First-principles data

[DFT-r2SCAN] GB diffusion of Bi in the Σ5 (310)[001] symmetric tilt GB of fcc Cu (remark: this method missed its lab check): E(substitutional Bi) − E(most stable Bi state there) = 0.09 eV, energy of the Bi–vacancy complex on Cu sites above the most stable Bi configuration there = 0.00 eV